Calculated properties

r²SCAN predicts that rhombohedral CaIr6Al12 intermetallic [R-3m, #166] has a field gradient Vzz (Ca) of -0.68 ×10²¹ V/m², a field gradient's asymmetry (Ca) of 0.00, a quadrupole coupling size (Ca) of 0.669 MHz and a highest NQR line (Ca) of 0.143 MHz.